Calculated properties

Crystal	Space group	System	Method	Result
Cd1 Pt2 Sc1	P4/mmm	-	PBEsol+SOC	electronic density of states near the Fermi level (within about 0.2 eV) 0.270 states/eV per atom; mean Fermi velocity ⟨vF⟩ 7.370 10⁵ m/s
Ga4 In1 Li2	C2/m	-	DFT-PBEsol	electronic density of states near the Fermi level (within about 0.2 eV) 0.367 states/eV per atom
Ti2InN MAX phase	-	-1.5% (0001) biaxial strain	DFT (r2SCAN)	electronic density of states near the Fermi level (within about 0.2 eV) 0.455 states/eV per atom; energy relative to the unstrained structure 5.752 meV/atom; average in-plane stress (σxx + σyy)/2 (tensile > 0) -4.563 GPa
Ag3 Pd2 Sn1	C2	external pressure of 7.5 GPa	DFT-PBEsol	electronic density of states near the Fermi level (within about 0.2 eV) 0.331 states/eV per atom